{"compound": "cubic MgLa3O", "space_group": "Pm-3m", "method": "WC", "remark": "doubtful", "DOS near EF (about ±0.2 eV) [states/eV per atom]": 0.730}
{"compound": "tetragonal La4AuGa", "space_group": "P4/mmm", "method": "SG4", "DOS near EF (about ±0.2 eV) [states/eV per atom]": 1.036}
{"compound": "rhombohedral In2Ga2NAs3", "space_group": "R3m", "method": "hybrid DFT (HSE06)", "DOS near EF (about ±0.2 eV) [states/eV per atom]": 0.089}
{"compound": "rhombohedral SrNiAuAg", "space_group": "R3m", "method": "OFR2", "DOS near EF (about ±0.2 eV) [states/eV per atom]": 0.517, "average band velocity magnitude at EF [10⁵ m/s]": 5.298}